{"compound": "AsLa8S4Se3", "space_group": "R-3m", "method": "r2SCAN+rVV10", "wavelength (dip in reflectance) [nm]": 560, "reflectance (dip in reflectance) [%]": 11}
{"compound": "YZn10Zr", "space_group": "Pmmm", "method": "r²SCAN", "wavelength (dip in reflectance) [nm]": 420, "reflectance (dip in reflectance) [%]": 51}
{"compound": "CuGa10La2", "space_group": "I4/mmm", "method": "r²SCAN", "wavelength (dip in reflectance) [nm]": 400, "reflectance (dip in reflectance) [%]": 62}
{"compound": "PdS8Ti4", "space_group": "F-43m", "method": "r²SCAN", "wavelength (dip in reflectance) [nm]": 420, "reflectance (dip in reflectance) [%]": 28}
{"compound": "AuGa2Pt9", "space_group": "P4/mmm", "method": "r²SCAN", "wavelength (dip in reflectance) [nm]": 740, "reflectance (dip in reflectance) [%]": 60}
{"compound": "CuInY", "space_group": "P63/mmc", "method": "r²SCAN", "wavelength (dip in reflectance) [nm]": 460, "reflectance (dip in reflectance) [%]": 29}
{"compound": "Cu2KP2Sc", "space_group": "P-3m1", "method": "r²SCAN", "wavelength (dip in reflectance) [nm]": 480, "reflectance (dip in reflectance) [%]": 34}
{"compound": "SrMgZn2", "space_group": "Pnma", "method": "r²SCAN", "wavelength (dip in reflectance) [nm]": 420, "reflectance (dip in reflectance) [%]": 56}
{"compound": "B3Ir7Y2", "space_group": "P6/mmm", "method": "r²SCAN", "wavelength (dip in reflectance) [nm]": 490, "reflectance (dip in reflectance) [%]": 50}
{"compound": "LaScPt2", "space_group": "Amm2", "method": "r²SCAN", "wavelength (dip in reflectance) [nm]": 740, "reflectance (dip in reflectance) [%]": 41}
{"compound": "N3Np2", "space_group": "Ia-3", "method": "r²SCAN", "wavelength (dip in reflectance) [nm]": 520, "reflectance (dip in reflectance) [%]": 27}
{"compound": "Cu3O12Sn4", "space_group": "Im-3", "method": "r²SCAN", "wavelength (dip in reflectance) [nm]": 410, "reflectance (dip in reflectance) [%]": 16}
{"compound": "Ni2TaTi3", "space_group": "P4/mmm", "method": "r²SCAN", "wavelength (dip in reflectance) [nm]": 530, "reflectance (dip in reflectance) [%]": 48}
{"compound": "BaMg2Ag", "space_group": "R3m", "method": "r²SCAN", "wavelength (dip in reflectance) [nm]": 510, "reflectance (dip in reflectance) [%]": 36}
{"compound": "Ag2Bi", "space_group": "Fd-3m", "method": "r²SCAN", "wavelength (dip in reflectance) [nm]": 410, "reflectance (dip in reflectance) [%]": 58}
{"compound": "AsLa6Pt2Se3", "space_group": "C2/m", "method": "r2SCAN+rVV10", "wavelength (dip in reflectance) [nm]": 660, "reflectance (dip in reflectance) [%]": 18}
{"compound": "CS3Se2Y6", "space_group": "C2/m", "method": "r²SCAN", "wavelength (dip in reflectance) [nm]": 520, "reflectance (dip in reflectance) [%]": 13}
{"compound": "Cu2Zn9Zr", "space_group": "I41/amd", "method": "r²SCAN", "wavelength (dip in reflectance) [nm]": 460, "reflectance (dip in reflectance) [%]": 54}
{"compound": "AsLaSe", "space_group": "I4/mmm", "method": "r2SCAN+rVV10", "wavelength (dip in reflectance) [nm]": 510, "reflectance (dip in reflectance) [%]": 17}
{"compound": "AlGeSr", "space_group": "P-6m2", "method": "r²SCAN", "wavelength (dip in reflectance) [nm]": 680, "reflectance (dip in reflectance) [%]": 28}
{"compound": "RuTi5", "space_group": "P63/mmc", "method": "r²SCAN", "wavelength (dip in reflectance) [nm]": 510, "reflectance (dip in reflectance) [%]": 50}
{"compound": "Y2NiCu3Al4", "space_group": "P-4m2", "method": "r²SCAN", "wavelength (dip in reflectance) [nm]": 410, "reflectance (dip in reflectance) [%]": 38}
{"compound": "AlCoMnRh", "space_group": "F-43m", "method": "r²SCAN", "wavelength (dip in reflectance) [nm]": 410, "reflectance (dip in reflectance) [%]": 47}
{"compound": "La2Rh2Sn", "space_group": "C2/c", "method": "r²SCAN", "wavelength (dip in reflectance) [nm]": 460, "reflectance (dip in reflectance) [%]": 48}
{"compound": "CoLaTa", "space_group": "P4/nmm", "method": "r²SCAN", "wavelength (dip in reflectance) [nm]": 530, "reflectance (dip in reflectance) [%]": 51}
{"compound": "La2PtS", "space_group": "R-3m", "method": "r2SCAN+rVV10", "wavelength (dip in reflectance) [nm]": 580, "reflectance (dip in reflectance) [%]": 13}
{"compound": "Ba2Ca3Pt2", "space_group": "C2/m", "method": "r²SCAN", "wavelength (dip in reflectance) [nm]": 440, "reflectance (dip in reflectance) [%]": 30}
{"compound": "AgAuTe2", "space_group": "Immm", "method": "r2SCAN+rVV10", "wavelength (dip in reflectance) [nm]": 410, "reflectance (dip in reflectance) [%]": 37}
{"compound": "Ca2InGa6", "space_group": "P-3m1", "method": "r²SCAN", "wavelength (dip in reflectance) [nm]": 460, "reflectance (dip in reflectance) [%]": 64}
{"compound": "NiRh5Zr2", "space_group": "Pbam", "method": "r²SCAN", "wavelength (dip in reflectance) [nm]": 610, "reflectance (dip in reflectance) [%]": 46}
{"compound": "N2ScZr", "space_group": "P4/mmm", "method": "r²SCAN", "wavelength (dip in reflectance) [nm]": 490, "reflectance (dip in reflectance) [%]": 1}
{"compound": "AgNPtSr2", "space_group": "P4/mmm", "method": "r²SCAN", "wavelength (dip in reflectance) [nm]": 580, "reflectance (dip in reflectance) [%]": 41}